compound  system  method  remark  result
HNMe2 adsorbed on bare Ru(10-10)  coverage 1.09 per nm², intact  r2SCAN+rVV10  -  E_def(surface) 0.02 eV; E(adsorbate in adsorbed geometry) − E(relaxed free adsorbate) 0.03 eV; interaction energy between the deformed adsorbate and the deformed surface -1.85 eV; nonlocal dispersion contribution to the adsorption energy -0.39 eV
B1 ZrN  Pt–vacancy defect pair (PtZr–VZr), in the lowest form on its migration path  GGA-PBEsol  not checked against measurements  minimum principal component of the elastic dipole tensor (positive = expansive) 3.2 eV; intermediate eigenvalue of the elastic dipole tensor (positive for lattice expansion) 4.5 eV; largest principal value of the elastic dipole tensor (positive for lattice expansion) 4.7 eV
CH3CH2CH2C adsorbed on Al-terminated Ni2Al3(10-11)  -  r2SCAN+rVV10//rev-vdW-DF2  the same calculation in rev-vdW-DF2 missed its lab check  E_form using CH4 gas and H2 gas as references 2.27 eV
transition state in the aqueous cleavage of the Ti-N bond of Ti(OOH)(OH)2-NHTi(OH)3 (a cluster model of titanium nitride in peroxide) by water  3 further explicit waters, in pure water, hydrolysis; at this point: Ti-N breaks and H transfer  ωB97M-V/SMD//B3LYP-D4  -  Wiberg bond index (WBI) for the Ti-N bond to the departing group 0.08; IAO charge on the central Ti atom 1.48 e; IAO charge on the leaving N -0.91 e
Mo(110), with half a layer of O in threefold hollows (2×1)  surface Mo atom (bonded to O and 10 Mo, and to O of the adsorbate; 1.0 Å below the adsorbate-free surface's top heavy atom) beside reacted Hf(MeCp)2Me(OMe) (split into C13H17HfO (on Mo and O) and CH3 (on Mo)), coverage 0.55 per nm²  RPBE ΔSCF on r2SCAN+rVV10 geometries  its lab check passed, but had no case like this; other products may be lower  Mo 3d5/2 BE (vs. EF, one-point calibration to experiment) 228.07 eV; Mo 3d5/2 BE shift from the substrate signal 0.17 eV
GaN (P63mc) with Sb on 2.78% of the N sites (1.2×10²¹ cm⁻³)  periodic array of neutral dopants, at the undoped r2SCAN lattice  r²SCAN  not checked against measurements  average linear lattice strain if the cell were allowed to relax 1.000 %; relative change in lattice parameter c on relaxing the cell 1.037 %; relative linear expansion perpendicular to c expected on cell optimization 0.981 %; linear lattice dilation per unit dopant density 8.19 Å³; calculated strain-only band gap change ΔEg on doping -0.203 eV
N adatom on the mixed Al/Ru-terminated RuAl(110) surface  1.3 N atoms/nm², most stable site  r2SCAN+rVV10 on rescaled rev-vdW-DF2 geometries  the same calculation in rev-vdW-DF2 missed its lab check on pure metals; the slab may have a lower magnetic state  adsorption energy of N relative to gas-phase NH3 − 3/2 H2 (negative = exothermic) -0.01 eV
amorphous Al2O3 with 7.2 OH per nm²  C atom (bonded to 3 H and N; one of 4 alike) of intact adsorbed Mo(NtBu)2(NMe2)2, coverage 0.45 per nm²  r2SCAN on r2SCAN+rVV10 geometries  one small patch, and a learned potential made the glass; the surface is metastable, as it has a lower form; at best metastable, as a reacted form is lower; a bond of the surface opens  ground-state partial charge on C from Bader analysis 0.24 e; C Bader charge (core-hole state, incl. hole charge) -0.83 e; Bader electron gain ΔN of the adsorbate in response to core ionization (overestimates the transferred charge) 0.09; spread of the C 1s initial-state shifts across like atoms (highest minus lowest) 0.42 eV
2H-MoS2 (P63/mmc) substitutionally doped with silicon to 7.7×10²⁰ cm⁻³ (2.08% of the sulfur sites)  bulk layered crystal, periodic array of neutral dopants, at the undoped r2SCAN+rVV10 lattice, no spin-orbit coupling  HSE06 on r2SCAN+rVV10 geometries  not checked against measurements; the valence band edge is ill-defined  calculated mean height above the valence band edge of the impurity band in the forbidden gap 0.52 eV; calculated lowest energy of the dopant-induced band in the gap, referenced to the top of the valence band 0.48 eV; calculated upper edge of the in-gap impurity band relative to the VBM 0.67 eV; filling factor of the impurity band within the energy gap 0.0 %; fraction of the in-gap impurity band localized on Si 24 %; weight of the in-gap impurity band on the neighbors of Si 24 %
Si30B8O72 glass (a borosilicate with cation ratio B:Si = 4:15)  reaction Si-O + H2 → Si-H + H-O of one molecule with one Si-O bond, at one 1.62 Å bond picked as typical, with the attacked Si bonded to 4 O, and the leaving O to 2 Si at an angle of 136° to the bond  rev-vdW-DF2 on r2SCAN+rVV10 geometries  the same calculation in r2SCAN+rVV10 missed its lab check on reaction energies; the glass is a bond-switching model  product-state energy with the free molecule plus empty glass as the zero of energy (negative = more stable) 1.31 eV
the gas-phase dissociation Ta(NtBu)Cl → TaCl + NtBu  -  CCSD(T)//ωB97X-D3(BJ)  not checked against measurements; includes a large, rough spin-orbit shift; a ground state's spin is unsure  bond dissociation energy at 0 K 6.05 eV
pristine Cu(110)  ordered monolayer of the phosphonic acid C10H6F17O3P (R-PO(OH)2 → RPO3H* + ½ H2, R = 1H,1H,2H,2H-perfluorodecyl), 3.72 molecules per nm², 2 per cell  rev-vdW-DF2  not checked against measurements  work function of the bare surface 4.73 eV
otherwise unpassivated InAs(110) surface  reaction PH3(g) + Cl* → PH2* + HCl(g) (exchange with a surface group; the molecule's H atom bonds to the surface group's Cl atom, and the rest of the molecule stays on the surface) at a surface In atom, a neighbouring As bears H, 1.57 nm² cell  HSE06-D3(BJ)//r2SCAN+rVV10  not checked against measurements  precursor-state adsorption energy before reaction (negative = bound) -1.05 eV; E(separated products) − E(separated reactants) 0.92 eV
interstitial oxygen near the interfaces of a ZrO2/SiO2 bilayer dielectric on Si(001)  1.5 Å into the amorphous SiO2 from interface 3, the second interface of SiO2 with ZrO2, bonded to 1 O + 1 Si at charge 0, bonded to 2 Si at charge -2  HSE  one site in one model; one charge is only metastable; not converged with the cell's size; this method missed its lab check  E(-1/-2) − EV, with EV of Si -1.29 eV; thermodynamic transition level (-1/-2), energy below the conduction band minimum of Si 2.41 eV; Et − Ev (-1/-2), a-ZrO2 2.01 eV; E_CBM(a-ZrO2) − ε(-1/-2) 3.05 eV; Et − Ev (-1/-2), a-SiO2 2.54 eV; E_CBM(a-SiO2) − ε(-1/-2) 4.93 eV
amorphous Ga2O3  Ga atom (bonded to 5 O; 2.37 Å from the defect) at interstitial H (charge -1; as a hydroxyl; nearest metals Ga at 2.4 Å, Ga at 2.5 Å, Ga at 2.7 Å, Ga at 3.3 Å and Ga at 3.3 Å)  r²SCAN  such values missed their lab check; a learned potential made the glass; metals trap two of the electrons; includes a lasting rearrangement of the glass  quadrupole interaction constant C_Q of the ⁷¹Ga nucleus 28.5 MHz; electric-field-gradient (EFG) asymmetry η 0.82
fluorinated anatase TiO2(101) surface bearing 10.3 F per nm²  ligand transfer F* + AlCl(CH3)2 → CH3* + AlFCl(CH3), which hands CH3 to a top Ti atom (originally bonded to 4 O and 2 F), 1.16 nm² cell  r2SCAN+rVV10  not checked against measurements; its electronic state is in doubt; the path was followed in a higher electronic state  adsorption energy of the unreacted molecule (negative = exothermic) -0.81 eV